CaNi2Zn3 (space group P6/mmm)
functional: DFT (r2SCAN)
mean atoms-in-molecules (AIM) basin volume for Ca: 13.5 Å³
mean atoms-in-molecules (AIM) basin volume for Ni: 15.5 Å³
mean atoms-in-molecules (AIM) basin volume for Zn: 15.9 Å³

RuSi$_2$Sr (space group #11)
functional: DFT (r2SCAN)
mean atoms-in-molecules (AIM) basin volume for Sr: 17.7 Å³
mean atoms-in-molecules (AIM) basin volume for Ru: 21.6 Å³
mean atoms-in-molecules (AIM) basin volume for Si: 18.9 Å³

CmP$_5$ (space group #11)
functional: DFT (r2SCAN)
average Bader volume of Cm: 20.7 Å³
mean atoms-in-molecules (AIM) basin volume for P: 21.0 Å³

AsGaOV (space group #129)
functional: DFT (r2SCAN)
mean atoms-in-molecules (AIM) basin volume for V: 11.5 Å³
mean atoms-in-molecules (AIM) basin volume for Ga: 16.3 Å³
mean atoms-in-molecules (AIM) basin volume for As: 28.6 Å³
mean atoms-in-molecules (AIM) basin volume for O: 14.8 Å³

YbMn6Ge6 (space group Amm2)
functional: DFT (r2SCAN)
mean atoms-in-molecules (AIM) basin volume for Yb: 15.0 Å³
mean atoms-in-molecules (AIM) basin volume for Mn: 12.3 Å³
mean atoms-in-molecules (AIM) basin volume for Ge: 18.9 Å³

As$_4$CuMgSn$_2$ (space group #82)
functional: r²SCAN+rVV10
mean atoms-in-molecules (AIM) basin volume for Mg: 7.2 Å³
mean atoms-in-molecules (AIM) basin volume for Cu: 15.9 Å³
mean atoms-in-molecules (AIM) basin volume for Sn: 25.1 Å³
mean atoms-in-molecules (AIM) basin volume for As: 32.5 Å³

CaNaO$_4$V (space group #63)
functional: DFT (r2SCAN)
mean atoms-in-molecules (AIM) basin volume for Na: 8.0 Å³
mean atoms-in-molecules (AIM) basin volume for Ca: 13.2 Å³
mean atoms-in-molecules (AIM) basin volume for V: 7.5 Å³
mean atoms-in-molecules (AIM) basin volume for O: 17.1 Å³

Al$_7$Cu (space group #225)
functional: DFT (r2SCAN)
mean atoms-in-molecules (AIM) basin volume for Cu: 17.3 Å³
mean atoms-in-molecules (AIM) basin volume for Al: 15.0 Å³

Fe$_4$PdTi$_5$ (space group #123)
functional: DFT (r2SCAN)
mean atoms-in-molecules (AIM) basin volume for Ti: 10.2 Å³
mean atoms-in-molecules (AIM) basin volume for Fe: 16.8 Å³
mean atoms-in-molecules (AIM) basin volume for Pd: 20.4 Å³

Bi$_3$Br$_2$KO$_4$ (space group #38)
functional: DFT (r2SCAN)
mean atoms-in-molecules (AIM) basin volume for K: 18.1 Å³
mean atoms-in-molecules (AIM) basin volume for Bi: 21.0 Å³
mean atoms-in-molecules (AIM) basin volume for O: 14.1 Å³
mean atoms-in-molecules (AIM) basin volume for Br: 35.4 Å³

AgAlAu$_5$ (space group #123)
functional: DFT (r2SCAN)
mean atoms-in-molecules (AIM) basin volume for Ag: 15.6 Å³
mean atoms-in-molecules (AIM) basin volume for Au: 20.8 Å³
mean atoms-in-molecules (AIM) basin volume for Al: 5.3 Å³

HfPdZn$_4$ (space group #191)
functional: DFT (r2SCAN)
mean atoms-in-molecules (AIM) basin volume for Hf: 14.5 Å³
mean atoms-in-molecules (AIM) basin volume for Pd: 18.6 Å³
mean atoms-in-molecules (AIM) basin volume for Zn: 14.5 Å³

C$_{18}$H$_{13}$BrO$_2$S (space group #4)
functional: r²SCAN+rVV10
mean atoms-in-molecules (AIM) basin volume for C: 10.3 Å³
mean atoms-in-molecules (AIM) basin volume for H: 6.3 Å³
mean atoms-in-molecules (AIM) basin volume for O: 15.6 Å³
mean atoms-in-molecules (AIM) basin volume for S: 23.1 Å³
mean atoms-in-molecules (AIM) basin volume for Br: 34.8 Å³

Au$_3$InPd$_2$ (space group #70)
functional: DFT (r2SCAN)
mean atoms-in-molecules (AIM) basin volume for Pd: 16.4 Å³
mean atoms-in-molecules (AIM) basin volume for Au: 18.1 Å³
mean atoms-in-molecules (AIM) basin volume for In: 14.9 Å³

Br$_6$CsSnV (space group #149)
functional: r²SCAN+U+rVV10
mean atoms-in-molecules (AIM) basin volume for Cs: 39.5 Å³
mean atoms-in-molecules (AIM) basin volume for Sn: 19.5 Å³
mean atoms-in-molecules (AIM) basin volume for V: 11.6 Å³
mean atoms-in-molecules (AIM) basin volume for Br: 38.6 Å³

K2OsO2Br4 (space group I4/mmm)
functional: r²SCAN+rVV10
mean atoms-in-molecules (AIM) basin volume for K: 21.1 Å³
mean atoms-in-molecules (AIM) basin volume for Os: 13.0 Å³
mean atoms-in-molecules (AIM) basin volume for O: 18.3 Å³
mean atoms-in-molecules (AIM) basin volume for Br: 35.0 Å³

F$_8$Li$_2$PuU (space group #82)
functional: r²SCAN+U
mean atoms-in-molecules (AIM) basin volume for Li: 3.1 Å³
mean atoms-in-molecules (AIM) basin volume for U: 18.5 Å³
mean atoms-in-molecules (AIM) basin volume for Pu: 17.3 Å³
mean atoms-in-molecules (AIM) basin volume for F: 14.9 Å³

Au$_3$Ta (space group #123)
functional: DFT (r2SCAN)
mean atoms-in-molecules (AIM) basin volume for Ta: 14.2 Å³
mean atoms-in-molecules (AIM) basin volume for Au: 18.5 Å³

Ca$_3$MnSc$_3$Se$_8$ (space group #166)
functional: DFT (r2SCAN)
mean atoms-in-molecules (AIM) basin volume for Ca: 13.6 Å³
mean atoms-in-molecules (AIM) basin volume for Mn: 12.7 Å³
mean atoms-in-molecules (AIM) basin volume for Sc: 11.2 Å³
mean atoms-in-molecules (AIM) basin volume for Se: 34.0 Å³

As$_3$CaPd$_4$ (space group #123)
functional: DFT (r2SCAN)
mean atoms-in-molecules (AIM) basin volume for Ca: 13.8 Å³
mean atoms-in-molecules (AIM) basin volume for Pd: 18.6 Å³
mean atoms-in-molecules (AIM) basin volume for As: 19.0 Å³

As$_2$Cs$_2$MoO$_9$ (space group #2)
functional: DFT (r2SCAN)
mean atoms-in-molecules (AIM) basin volume for Cs: 36.4 Å³
mean atoms-in-molecules (AIM) basin volume for Mo: 8.9 Å³
mean atoms-in-molecules (AIM) basin volume for As: 7.9 Å³
mean atoms-in-molecules (AIM) basin volume for O: 16.7 Å³

Ca2Au5Si2 (space group P4/mmm)
functional: DFT (r2SCAN)
mean atoms-in-molecules (AIM) basin volume for Ca: 12.8 Å³
mean atoms-in-molecules (AIM) basin volume for Au: 23.7 Å³
mean atoms-in-molecules (AIM) basin volume for Si: 15.0 Å³

At$_4$Pa (space group #12)
functional: r²SCAN+rVV10
mean atoms-in-molecules (AIM) basin volume for Pa: 23.6 Å³
mean atoms-in-molecules (AIM) basin volume for At: 52.2 Å³

AcBiCa$_2$O$_6$ (space group #146)
functional: DFT (r2SCAN)
mean atoms-in-molecules (AIM) basin volume for Ca: 12.2 Å³
mean atoms-in-molecules (AIM) basin volume for Bi: 13.4 Å³
mean atoms-in-molecules (AIM) basin volume for Ac: 22.5 Å³
mean atoms-in-molecules (AIM) basin volume for O: 16.1 Å³